First-principles data

formula & symmetry & system & functional & remark & result \\
\hline
WF$_{6}$ adsorbate on β-phase Si$_{3}$N$_{4}$(0001) with 6.0 Si-H and 6.0 NH nm⁻² & - & coverage 0.67 × 10¹⁴ cm⁻², molecular state & r2SCAN+rVV10 & the gap nearly closes, so it's sensitive to the cell and method & min. nonbonded d(W···N), W in adsorbate, N in surface 3.89 Å; largest change in d(W–F) from the free to the adsorbed molecule 0.003 Å \\
ferroelectric lithium metaniobate & R3c, rhombohedral & Nb-site Mn (MnNb) & DD-RSH-CAM & this method missed its lab check on levels & ZPL position for electron capture by a center of charge -1 3.57 eV; lattice reorganization energy λ (e⁻ capture, initial q = -1) 1.71 eV; mean phonon energy E$_{ph}$ for capture of an electron by the -1 charge state 87 meV; lower limit of the Huang-Rhys parameter for electron capture at q = -1 19.7; classical electron capture barrier ΔE$_{b}$ (initial charge -1) 0.51 eV; emission peak energy for radiative electron capture in charge state -1 1.86 eV \\